Computed values

[Stillinger-Weber (force field)] Hg4SSe3 (space group Cm): bulk modulus = 55 GPa
[MACE-MPA-0 (machine-learned potential)] CuCd₅O₆ (space group No. 157): bulk modulus = 95 GPa
[PW91] C15 NaAu₂, at p = 2.5 GPa: bulk modulus = 96 GPa
[PET-OMat-S (machine-learned potential)] Fe₂CoNi (space group No. 187): bulk modulus = 215 GPa
[PET-OMAD-S (machine-learned potential)] W₄Ti (space group No. 166): bulk modulus = 250 GPa
[MACE-MPA-0 (machine-learned potential)] FeCo₂CSn (space group No. 123): bulk modulus = 220 GPa
[PET-MAD-S 1.6+D3(BJ) (machine-learned potential)] ordered W₀.₇₅Mo₀.₂₅S₁.₅Se₀.₅ (space group No. 44): bulk modulus = 53 GPa
[SevenNet-0+D3(BJ) (machine-learned potential)] CuPt-ordered In₀.₅Ga₀.₅As (space group No. 160): bulk modulus = 55 GPa
[DFT (PBE)] Sn₅C₃ (space group No. 215): bulk modulus = 79 GPa
[DFT (PBEsol)] zinc-blende cadmium(II) telluride (space group No. 216): bulk modulus = 41 GPa; vs experiment: bulk modulus = 42 GPa (zincblende)
[DFT (PBEsol)] ordered Zn₀.₅Hg₀.₅Se₀.₅Te₀.₅ (space group No. 160): bulk modulus = 48 GPa
[MACE-MPA-0+D3(BJ) (machine-learned potential)] zinc tin trioxide (space group No. 13): bulk modulus = 131 GPa
[PET-OMAD-S (machine-learned potential)] Li₂TaAsO₆ (space group No. 148): bulk modulus = 164 GPa
[DFT-LDA] In4Se3S (space group P3m1): bulk modulus = 31 GPa
[DFT (PBE)] CaMgTe₄ (space group No. 14): bulk modulus = 33 GPa
[SevenNet-0 (machine-learned potential)] ordered Sc₀.₅Ga₀.₅N (space group No. 156), same cell size and shape as ScInN₂: bulk modulus = 80 GPa
[PET-OMat-S (machine-learned potential)] thallium tetrachlorozincate (space group No. 4): bulk modulus = 8 GPa
[MACE-MPA-0 (machine-learned potential)] Fe5CoPtNi (space group P4/mmm): bulk modulus = 170 GPa
[MACE-MPA-0 (machine-learned potential)] Mg2YNbO6 (space group Cc): bulk modulus = 98 GPa
[PET-OMat-S (machine-learned potential)] Co₇NiSi₈ (space group No. 146): bulk modulus = 219 GPa
[CHGNet 0.3.0 (machine-learned potential)] aluminium oxide (space group No. 160): bulk modulus = 209 GPa; vs experiment: Al2O3 (corundum, R-3c): bulk modulus = 257 GPa (298 K, isothermal, K' fixed at 4)
[PBE+D3(BJ)] 1T-SnSe2 (space group P-3m1): bulk modulus = 34 GPa
[DFT (PBEsol)] CuAu-ordered In₀.₅Ga₀.₅Sb: bulk modulus = 47 GPa
[DFT (PBEsol)] hcp copper: bulk modulus = 164 GPa; vs experiment: Cu (Fm-3m): bulk modulus = 140 GPa (293 K, soft)
[PET-OMAD-S+D3(BJ) (machine-learned potential)] rutile germanium oxide (space group No. 136): bulk modulus = 235 GPa; vs experiment: bulk modulus = 259 GPa (tetragonal)
[DFT (PBE)] vanadium(IV) carbide (space group No. 225), same cell size and shape as TaC: bulk modulus = 101 GPa
[PET-OMat-S (machine-learned potential)] B2 AuMg: bulk modulus = 81 GPa
[DFT (PBEsol)] In4P3As (space group Pm): bulk modulus = 64 GPa
[DFT (PBE)] cubic zinc fluorozirconate, same cell size and shape as NiZrF₆: bulk modulus = 91 GPa
[MACE-MPA-0 (machine-learned potential)] ordered Mg₀.₂Zn₀.₈O (space group No. 160): bulk modulus = 127 GPa
[DFT (PBEsol)] t-hafnium dioxide: bulk modulus = 207 GPa; vs experiment: HfO2 (PbCl2 type, Pnma): bulk modulus = 340 GPa
[PET-OMat-S (machine-learned potential)] Nb₃V₃Mn₂ (space group No. 160): bulk modulus = 193 GPa